{"formula": "VS", "sg": "Pnma", "xc": "PBEsol", "calculated band gap [eV]": 0.00}
{"formula": "ScMo2Al4", "sg": "I4/mmm", "case": "neutral Mo vacancy, 28-atom cell, from the pure elements", "xc": "PBEsol", "defect formation energy [eV]": 2.05}